NiSi thermal ALD (allyl(cyclopentadienyl)nickel pulse, then SiH4 pulse) on the Ni/Si-terminated (010) face of NiSi, axes b < a < c, doses: 10 Pa for 2 s then 100 Pa for 10 s, with 5 s purges by a mean-field microkinetic model on r2SCAN+rVV10//rev-vdW-DF2 (worse than guessing on published processes) (remark: this model missed its lab check; growth from the precursor alone may be false; the precursor already loosens a ligand as it lands; the model has no sink for the precursor's carbon, so any that stays limits growth; saturation is unsure, as dense layers rebuild the surface; no growth of NiSi, with solid SiC favoured; that may be false, as this functional puts deposition too far uphill; a gap in growth may be false, as a full layer can jam in the model) -> net growth per cycle of nickel at a deposition temperature of 200 °C 0.023 atoms/nm², net growth per cycle of silicon at a deposition temperature of 200 °C 0.046 atoms/nm², net growth per cycle of nickel at a deposition temperature of 400 °C 0.00 atoms/nm², net growth per cycle of silicon at a deposition temperature of 400 °C 0.00 atoms/nm²
Ni grown on Ni(111) by thermal ALD with NiCp(NO) as the precursor and CH3CH2I then H2 as sequential co-reactants, doses: 10 Pa for 2 s then 100 Pa for 10 s then 100 Pa for 10 s, with 5 s purges by a mean-field microkinetic model on rev-vdW-DF2 (worse than guessing on published processes) (remark: this model missed its lab check; may miss an oxide, with no Hubbard U; the model has no sink for the precursor's carbon, so any that stays limits growth; no growth of Ni; that may be false, as this functional puts deposition too far uphill; not yet steady) -> net growth per cycle of nickel at a deposition temperature of 200 °C 0.054 atoms/nm²
Ni2Si growth by thermal ALD from alternating pulses of Ni(CO)4 (first) and SiH3CH3 (second) on a δ-Ni2Si(100) substrate with Ni termination (cell axes b < a < c), doses: 10 Pa for 2 s then 100 Pa for 10 s, with 5 s purges by a mean-field microkinetic model on RPBE//rev-vdW-DF2 (worse than guessing on published processes) (remark: this model missed its lab check; growth from the precursor alone may be false; the model has no sink for the precursor's carbon, so any that stays limits growth; saturation is unsure, as dense layers rebuild the surface; unlimited, CVD-like growth from an endless supply of gas, off the film's composition, with solid C favoured) -> net growth per cycle of nickel at a deposition temperature of 300 °C 27000 atoms/nm², net growth per cycle of silicon at a deposition temperature of 300 °C 29000 atoms/nm², net growth per cycle of silicon at a deposition temperature of 400 °C 110000 atoms/nm²